When Hg-1223 in P4/mmm, tetragonal is calculated with r2SCAN+U, the energy above the convex hull is 5 meV per atom, the calculated density is 6.09 g cm⁻³ and the energy of formation including the spin-orbit interaction is -1.977 eV atom⁻¹.
When La5IrGe2 in Pbam, orthorhombic is calculated with DFT-r2SCAN, the electronic density of states at the Fermi level N(E_F) is 0.74 per eV per atom.
We ran r2SCAN+rVV10 on CdI2-type magnesium iodide and found that its bandgap pressure coefficient α_P is -135 meV/GPa, its calculated band gap volume deformation potential is 2.21 eV, its calculated direct-gap volume deformation potential a_V is -0.14 eV and its K is 16.4 GPa.
We ran DFT-r2SCAN on Au3GeP7 in P21/m and found that its shear modulus G is 48.2 GPa, its E-modulus is 124 GPa, its Poisson coefficient is 0.29, its calculated density is 7.14 g cm⁻³, its K is 96.8 GPa and its universal anisotropy index A^U is 0.88.
We ran DFT-r2SCAN on Y5PtAu4 in P4/mmm, tetragonal and found that its DOS(E_F) (with SOC) is 0.50 per eV per atom.
We ran DFT-r2SCAN on TiRh2Al3 in P4/mmm, tetragonal and found that its d ln M/d ln V is 6.13 and its K is 160 GPa.
We ran r2SCAN+rVV10 on AgCuAl2Te4 in I-42m, tetragonal and found that its mean Bader charge on silver atoms is 0.11 e, its mean Bader charge on copper atoms is 0.22 e, its mean Bader charge on aluminum atoms is 1.97 e and its mean Bader charge on tellurium atoms is -1.07 e.
We ran DFT-r2SCAN on La2NiRhSi4 in Amm2, orthorhombic and found that its m(Ni) is 0.47 μ_B and its m(Rh) is 0.28 μ_B.
We ran DFT-r2SCAN on Sr3Ga2Ge2 in Immm, orthorhombic and found that its C_abs/V of a small sphere in water (400–700 nm) is 11 μm²/μm³ and its C_abs/V of a small sphere in water (700–1350 nm) is 4.3 μm²/μm³.
We ran DFT-r2SCAN on Zr3Fe4Ge2Si2 in Immm and found that its resistivity–mean free path product along the worst axis is 38.8 ×10⁻¹⁶ Ω m².
We ran DFT-r2SCAN on Ba3SrPt3 in R-3, rhombohedral and found that its total magnetic moment per atom is 0.1 μ_B/atom.
When In3SnSe6 in P21/m, monoclinic is calculated with r2SCAN+rVV10, the first-neighbor distance r(In–Se) is 2.66 Å and the first-neighbor distance r(Sn–Se) is 2.74 Å.
When CaCuGe in P63/mmc is calculated with DFT-r2SCAN, the resistivity–mean free path product along the worst axis is 20.0 ×10⁻¹⁶ Ω m² and the spin polarization of the current is -19 %.
We ran DFT-r2SCAN on La4Zn3In5 in Pm, monoclinic and found that its first-neighbor distance r(Zn–In) is 2.80 Å, its closest In–In contact distance is 2.92 Å and its first-neighbor distance r(La–Zn) is 3.16 Å.
When ThOs2Si2 in I4/mmm, tetragonal is calculated with DFT-r2SCAN, the plasma energy is 4.30 eV, the Fermi velocity v_F (rms) is 4.99 ×10⁵ m/s, the ρ·λ is 14.4 ×10⁻¹⁶ Ω m², the lowest plasma frequency ω_p is 3.51 eV, the highest plasma frequency ω_p in any direction is 5.55 eV and the ρλ product along the best axis is 9.25 ×10⁻¹⁶ Ω m².
When Y3Zr4 in P63/m is calculated with DFT-r2SCAN, the closest Zr–Zr contact distance is 3.20 Å and the first-neighbor distance r(Y–Zr) is 3.28 Å.
We ran DFT-r2SCAN on Y2Al in P63/mmc and found that its first-neighbor distance r(Y–Al) is 3.04 Å and its closest Y–Y contact distance is 3.34 Å.
When La4NiAl12 in Im-3m, cubic is calculated with DFT-r2SCAN, the mean La Bader volume is 22.4 Å3, the mean Ni Bader volume is 24.6 Å3 and the mean Al Bader volume is 19.8 Å3.
When LaCuAl in Pnma, orthorhombic is calculated with DFT-r2SCAN, the plasma energy is 3.48 eV, the Fermi velocity v_F (rms) is 3.90 ×10⁵ m/s, the ρ·λ is 17.0 ×10⁻¹⁶ Ω m², the lowest plasma frequency ω_p is 2.61 eV, the highest plasma frequency ω_p in any direction is 4.19 eV and the ρλ product along the best axis is 11.9 ×10⁻¹⁶ Ω m².
We ran DFT-r2SCAN on ordered BaHg0.5Zn0.5OSe in P3m1, trigonal and found that its number of electrons in occupied 5p states per Ba atom is 5.9, its occupied Ba 5p band center relative to the valence band maximum is -11.25 eV, its number of electrons in occupied 5d states per Hg atom is 9.9, its occupied Hg 5d band center relative to the valence band maximum is -6.14 eV, its number of electrons in occupied 3d states per Zn atom is 10 and its occupied Zn 3d band center relative to the valence band maximum is -5.93 eV.
We ran DFT-r2SCAN on V2Re in I4/mmm, tetragonal and found that its first-neighbor distance r(V–Re) is 2.60 Å.
When Mg5Rh2 in R-3m, rhombohedral is calculated with DFT-r2SCAN, the Re ε_r at 633 nm wavelength is -6.4 and the imaginary part of the dielectric constant at a wavelength of 633 nm is 15.
When MnFe5 in Amm2 is calculated with DFT-r2SCAN, the d ln M/d ln V is 0.46 and the K is 146 GPa.
We ran DFT-r2SCAN on RbNbO(AsO4)Cl in P4/nmm, tetragonal and found that its Nb quadrupolar coupling constant C_Q (absolute value) is 30.4 MHz, its highest Nb NQR frequency is 5.06 MHz, its V_zz at the As nucleus is 0.87 ×10²¹ V/m², its EFG asymmetry parameter η at the As site is 0.00, its As quadrupolar coupling constant C_Q (absolute value) is 6.53 MHz and its highest As NQR frequency is 3.27 MHz.